Simulation summary

Task: estimate the r2SCAN+rVV10 result for Br-substituted β-Ga₂O₃(010) (rearranged, initially clean, 0.7 O replaced per nm², 2 Br per replaced O) (surface area of 1.37 nm² per cell) (remark: a rebuilt layer, which a real surface needn't reach).
Answer: vacuum level offset between the modified and unmodified surfaces (modified minus unmodified), referenced to the bulk-like region of the slab -0.85 eV

Q: What does r2SCAN give for Ge on Mg's site in MgO (Fm-3m) (charge +2)?
A: The distance of the germanium atom from its nominal lattice position is 0.00 Å.

Task: estimate the ωB97M-V//ωB97X-D3(BJ) result for the gas-phase dissociative ionization e⁻ + MoO2Cl2(py) → MoO2Cl2 + pyridine⁺ + 2 e⁻ (py: pyridine) (remark: not checked against measurements).
Answer: thermochemical onset at 0 K 9.90 eV

Task: estimate the LAK on r2SCAN geometries result for an O atom (neighbours Ga at 1.84 Å (which has 4 O), Zn at 1.99 Å (5 O), In at 2.11 Å (5 O); 2.63 Å from the defect) at interstitial H (charge 0; as H on metal; nearest metals Zn at 1.9 Å, Zn at 1.9 Å, In at 2.8 Å, In at 3.0 Å and Ga at 3.2 Å) in amorphous In-Ga-Zn-O (In:Ga:Zn = 2:3:1) (remark: a learned potential made the glass; this form is never the stable one in HSE06).
Answer: l = 0 component of the spin population in the atom's PAW augmentation sphere 0.002 electrons and p-projected spin density integrated over the atomic PAW sphere 0.064 electrons

Q: What does r2SCAN+rVV10//rev-vdW-DF2 give for the reaction Mo(N(CH3)2)* → Mo* + N(CH3)2* on Mo(110) precovered with 10.7 O per nm² (in-plane cell area 1.12 nm²) (remark: the same calculation in rev-vdW-DF2 missed its lab check on clean surfaces' barriers; the layer rearranges into a higher form than its reference, and a lower one may exist; the layer has a lower arrangement that the search missed; the barrier may be too high, as the path starts above the reactants' lowest state)?
A: The intrinsic activation energy of the surface step, from the adsorbed reactant is 1.56 eV.

Q: What does ωB97M-V/SMD//B3LYP-D4 give for the aqueous cleavage of the W-O bond of WO2(OH)-OWO2OH (a cluster model of WO3) by Cl⁻ (3 further explicit waters, etchant at 1 mol/L, a path on which the metal first binds the new group) (remark: this method missed its lab check; includes the metal's uptake of water; the metal may hold too few waters; forms with a further bridge, which can be much lower, were left out)?
A: The Gibbs free energy of association of the separated reactants into the reactant complex at 25 °C is -11.3 kJ/mol, the activation free energy from the separated reactants to the first transition state (W–Cl bond formation) at 25 °C is 4.0 kJ/mol, the Gibbs free energy at 25 °C of intermediate Int1 (after the metal binds a new ligand other than water, before bond cleavage) referenced to the infinitely separated reactants is -33.8 kJ/mol, the G(TS2) − G(separated reactants) for H transfer at 25 °C is 0.2 kJ/mol, the G(INT2) − G(separated reactants) at 25 °C (bond intact, new non-aqua ligand on the metal) is -2.1 kJ/mol and the ΔG(separated reactants → W-O cleavage TS3) at 25 °C is 9.4 kJ/mol.

Q: What does r2SCAN give for Ni in hcp Ru at the symmetric tilt grain boundary with boundary plane (112̄1) and rotation axis [11̄00] (site of lowest segregation energy, one solute atom per 0.84 nm²)?
A: The closest Ni-Ru separation at the solute atom is 2.50 Å, the q_Bader of the Ni solute is 0.02 e, the local magnetic moment of the Ni solute from Hirshfeld analysis is 0.00 Bohr magnetons and the Voronoi polyhedral volume of the Ni solute atom is 13.4 Å3.

Task: estimate the PBEsol result for polar orthorhombic (Pca21) ZrO2 with Bi on 6.25% of the cation sites and compensating vacancies on 1.56% of the O sites (stress-free, one quasi-random Zr30Bi2O63 cell, uniform polarization reversal through the tetragonal structure) (remark: the same calculation in r2SCAN+rVV10 missed its lab check; real films switch at far lower fields).
Answer: homogeneous-switching coercive field from the path's steepest slope, forward 9.5 MV/cm and theoretical intrinsic coercivity from the steepest slope of the polarization-reversal path, backward 4.6 MV/cm

Task: estimate the HSE06 ΔSCF on r2SCAN+rVV10 geometries result for a B atom (in BCl2; bonded to 2 Cl, and to O of the surface) of reacted BCl3 (split into BCl2HO (with OH from the slab, with no bond to the surface) and Cl (on Si)) on (OH + H)/Si(100)-(2×1) (one pair per dimer, all OH on one side of the row) (surface coverage 0.85 nm⁻²) (remark: not checked against measurements; other products may be lower).
Answer: shift in B 1s core ionisation energy relative to boron attached to 3 Cl in BCl₃ gas -2.51 eV

Task: estimate the r2SCAN result for substitutional rhodium on the hafnium site (Rh_Hf) in monoclinic HfO₂ (P2₁/c) (μ_tot(q = +2) = 3 μB, μ_tot(q = +1) = 2 μB) (remark: the same atoms are lower as another defect; the spin is unsure; one charge would lose its carrier to a band; the host also self-traps holes; such barriers missed their lab check, and real ones can be far lower).
Answer: E_b,p (classical, CC diagram, q = +1 before capture) 0.19 eV

Task: estimate the r2SCAN on HSE06 geometries result for Al on Zn's site next to N on O's site in InGaZnO4 (P2/m) (Ga and Zn ordered in rows, charge +1, spin 1/2, on the O site with 2 Ga and 2 Zn at a mean 2.03 Å, about Cs symmetry, nucleus: O with 2 Ga at 1.89 to 2.17 Å and 2 Zn at 1.96 to 1.99 Å, 2.81 Å from the atom with the most spin, mean of 2 alike) (remark: the sign means little, as η is near 1).
Answer: C_Q(¹⁷O) 2.50 MHz

Q: What does HSE06 give for substitutional boron on the arsenic site (B_As) in zinc-blende GaAs (charge-state-specific ground-state geometry)?
A: The lowest principal value of the force dipole tensor at defect charge q = 0 (positive when it dilates the crystal) is -16.0 eV, the intermediate principal elastic dipole component, charge 0 (sign convention: positive = expansive) is -4.3 eV and the highest principal component of the elastic dipole tensor, P_max (charge state 0, positive for expansion of the host) is -4.3 eV.

Q: What does r2SCAN give for off-center P on Nb's site in NbSi2 (P6222) (remark: not checked against measurements)?
A: The ΔE_f relative to the most stable P site (Nb-rich limit set by E_f = 0 for a native defect) is 6.87 eV, the ΔE_f relative to the most stable P site (Si-rich limit set by E_f = 0 for a native defect) is 0.06 eV and the ΔE_f relative to the most stable P site (midpoint chemical potentials) is 3.46 eV.

Task: estimate the r2SCAN+rVV10 result for tetrakis(dimethylamido)hafnium adsorbed on a full inhibitor layer of methanethiol (bound by MeSH → CH3S* + ½ H2; 6.1 per nm²), less one molecule per cell, on Cu (111), bare (A = 1.48 nm² per cell) (remark: not checked against measurements; the inhibitors move aside, over an unknown barrier).
Answer: non-dissociative adsorption energy (negative if bound) -0.79 eV

Q: What does r2SCAN+rVV10 give for a free-standing θ-Al₂O₃(010) slab (C2/m) with 7 cation layers (indices defined for lattice constants 11.8, 2.9, 5.6 Å, nothing adsorbed) (remark: not checked against measurements; it may have no barrier to the lower form; only metastable)?
A: The mean effective coordination number CN_eff for cation plane 1 from the top surface and its counterpart from the bottom surface is 3.5, the mean effective coordination number CN_eff for cation plane 2 from the top surface and its counterpart from the bottom surface is 4.2, the mean effective coordination number CN_eff for cation plane 3 from the top surface and its counterpart from the bottom surface is 4.9 and the mean effective coordination number CN_eff for cation plane 4 from the top surface and its counterpart from the bottom surface is 4.9.

Q: What does ωB97M-V/SMD//B3LYP-D4 give for the cleavage of the Sc–O bond by aqueous F⁻ in the Sc(OH)F(H₂O)-OSc(OH)₂(H₂O) cluster model of Sc₂O₃ (3 added explicit waters, c(etchant) = 1 mol/L, via initial addition of the new group to the metal) (remark: this method missed its lab check; includes the metal's uptake of water; the metal may hold too few waters; forms with a further bridge, which can be much lower, were left out)?
A: The Gibbs free energy of association of the separated reactants into the reactant complex at 25 °C is -61.1 kJ/mol, the activation free energy from the separated reactants to the first transition state (Sc–F bond formation) at 25 °C is -28.3 kJ/mol, the ΔG(INT) relative to isolated reactants (bond unbroken, new metal-bound group other than H₂O, T = 25 °C) is -89.8 kJ/mol, the ΔG of TS2 vs. separated reactants (Sc–O cleavage, 25 °C) is -37.3 kJ/mol and the product-complex free energy at 25 °C, referenced to the free reactants is -64.2 kJ/mol.

Task: estimate the ωB97M-V//ωB97X-D3(BJ) result for gaseous tBu-amd (name: the neutral radical of the N,N'-di-tert-butylacetamidinato ligand).
Answer: N 2p character of the added electron's orbital in the geometry-optimised anion 89 %, C 2p character of the added electron's orbital in the geometry-optimised anion 7 % and √⟨r²⟩ of the excess-electron orbital at the anion's equilibrium structure 1.8 Å

Task: estimate the LAK on r2SCAN geometries result for a Ga atom (bonded to 4 O; 3.54 Å from the defect) at an O vacancy (charge 0; the missing O was bonded to 2 Ga and 2 Zn; nearest metals Ga at 1.6 Å, Ga at 1.7 Å, Zn at 2.6 Å, Zn at 2.8 Å and Zn at 3.3 Å) in a-GaZnO (Ga:Zn = 1:2) (remark: such values missed their lab check; a learned potential made the glass; includes a lasting rearrangement of the glass).
Answer: nuclear quadrupole coupling constant C_Q of ⁷¹Ga -23.6 MHz

Q: What does PBE0-D3(BJ)/SMD//B3LYP-D4 give for Ge-Ge cleavage by OH⁻(aq) in SiGe modeled as the GeH(GeH₃)(SiH₃)-GeH₃ cluster (microsolvated by 3 additional H2O, c(etchant) = 1 mol/L, direct path without an adduct) (remark: this method missed its lab check)?
A: The Gibbs free energy of association of the separated reactants into the reactant complex at 25 °C is 28.1 kJ/mol, the ΔG(TS1) vs. separated reactants (Ge-O forms, Ge-Ge breaks, H transfer, 25 °C) is 94.4 kJ/mol, the G(intermediate) − G(separated reactants) at 25 °C (bond broken, new group on the center) is 93.4 kJ/mol, the G(TS2) − G(separated reactants) for H transfer at 25 °C is 112.8 kJ/mol and the product-complex free energy at 25 °C, referenced to the free reactants is 55.1 kJ/mol.

Task: estimate the ωB97X-D3(BJ) result for gaseous Zr(vinyl)4 (name: tetravinylzirconium).
Answer: net atomic charge of zirconium in the Hirshfeld scheme 0.58 e and Hirshfeld charge on each vinyl ligand -0.14 e

Q: What does ωB97M-V/C-PCM//B3LYP-D4 give for the aqueous cleavage of the Si-H bond of Si-H on the dimer of a nine-atom cage cut from Si(100) and capped with H (a cluster model of silicon) by HF2⁻ (3 added explicit waters, c(etchant) = 1 mol/L, along the associative path) (remark: this method missed its lab check)?
A: The maximum Gibbs energy rise from the reactants or any minimum to a later transition state at 25 °C is 117.4 kJ/mol and the log10 of the reaction rate per bond in 1/s from the Eyring equation at 25 °C with 1 M etchant is -7.8.

Q: What does HSE06 give for a nitrogen antisite on the silicon site (N_Si) in β-Si₃N₄ (charge-state-specific ground-state geometry) (remark: the supercell may bias an open shell's anisotropy; not checked against measurements)?
A: The biaxial strain coefficient of the formation energy, (001) plane, tensile strain positive, charge state q = 0 is 267 meV/%, the strain derivative of the defect formation energy for uniaxial stress along [100] (tensile strain positive), charge state 0, minimum over defect orientations is 50 meV/% and the strain derivative of the defect formation energy for uniaxial stress along [100] (tensile strain positive), charge state 0, maximum over defect orientations is 130 meV/%.

Task: estimate the PBEsol ΔSCF on r2SCAN+rVV10 geometries result for a C atom (bonded to 3 H and N; one of 2 alike) of intact adsorbed SiMe3(NMe2) on clean CoSi₂(111) with the surface stacking sequence Si/Co/Si (surface coverage 0.91 nm⁻²) (remark: its lab check passed, but had no case like this).
Answer: C 1s BE (vs. E_F, one-point calibration to experiment) 285.58 eV

Task: estimate the ωB97M-V//r2SCAN+rVV10 result for the TMA precursor adsorbed on bare In₀.₅Ga₀.₅As(110) (molecular adsorption, coverage 0.69 nm⁻²) (remark: the same calculation in r2SCAN+rVV10 missed its lab check; the alloy is an ordered stand-in; counts from the monomer, though the vapour can be largely dimers).
Answer: adsorption energy E_ads (negative = exothermic) -1.27 eV

Task: estimate the r2SCAN+rVV10 result for IL-type (ilmenite) LaInO₃ (cell relaxed at zero pressure) (remark: not checked against measurements; the ilmenite-type cell's phonons weren't tested).
Answer: total energy referenced to the perovskite polymorph 590.9 meV per formula unit

Task: estimate the PBEsol result for self-diffusion of Al along the fcc Al Σ5 (310)[001] symmetric tilt grain boundary (remark: the same calculation in r2SCAN missed its lab check).
Answer: Arrhenius activation energy for diffusion along [001], including any point-defect formation term 0.55 eV, Arrhenius activation energy for diffusion along [13̄0], including any point-defect formation term 0.89 eV and change in diffusion activation energy from bulk to boundary (direction of lowest activation energy) -0.84 eV

Task: estimate the ωB97M-V//ωB97X-D3(BJ) result for the gas-phase dissociation Sn(tBu)(NMe2)⁺ → Sn(NMe2) + tBu⁺ (remark: not checked against measurements).
Answer: dissociation energy D_0 1.52 eV

Task: estimate the r2SCAN+rVV10 result for a shorted FeCAP made of (001)-oriented Pca21 Hf₀.₅Zr₀.₅O₂ and (111)-oriented, titanium-terminated TiN electrodes (8 cation planes thick, ordered alloy, rock-salt TiN strained to fit the film, abrupt single-domain model, polarization counted from cubic fluorite, with 1/2 O removed for each outermost cation at its top interface, polarized toward the top interface, planes counted from the interface that the polarization points away from) (remark: not checked against measurements; the film became distorted at an interface).
Answer: average Bader charge of the cations in cation plane 7 2.54 e and average Bader charge of the cations in cation plane 8 1.66 e

Task: estimate the LDA result for charge-compensated Sc-doped tetragonal ZrO₂ (P42/nmc) with Sc on 6.25% of cation sites and vacancies on 1.56% of O sites (film constrained in plane to the (111) net of the polar phase, biaxially strained by 0%, own lowest-energy orientation, alloy modeled by one Zr₃₀Sc₂O₆₃ SQS) (remark: not checked against measurements).
Answer: calculated energy gap (counting any defect levels) 3.9 eV

Task: estimate the LC-ωPBE-D3(BJ)/SMD//B3LYP-D4 with no outer waters result for the aqueous conversion of [Hf(C6H4O2)(OH)4]²⁻ (octahedral, singlet, ligand bound by 2 phenolic O) to [Hf(C6H4O2)(OH)4(H2O)]²⁻ (pentagonal bipyramidal, singlet, ligand bound by 2 phenolic O) (balanced by liquid water; ligand, in any protonation state: catecholate) (remark: not checked against measurements).
Answer: standard Gibbs free energy change at 25 °C 36.9 kJ/mol

Task: estimate the optB88-vdW//rev-vdW-DF2 result for the dissociation step *W(OH)F₄ → *WF₄ + *OH on the (110) facet of W (remark: this method puts whole depositions too far uphill).
Answer: ΔE of reaction with adsorbates at infinite separation -0.49 eV

Q: What does r2SCAN+rVV10 give for one CO2 molecule in amorphous SiO2 with one OH group to six Si (modelled as Si36O75H6) (at one cell's bottleneck, in a ring of 10 Si and 10 O atoms, centred 2.44 Å from the nearest atom of the undisturbed glass, closest contact C to O 2.59 Å, at the transition state) (remark: the glass is a bond-switching model)?
A: The Bader charge q_mol of the molecule is -0.04 e, the maximum intramolecular bond length d_max is 1.168 Å, the maximum atomic displacement of the glass is 0.24 Å and the energy cost of deforming the glass is 0.17 eV.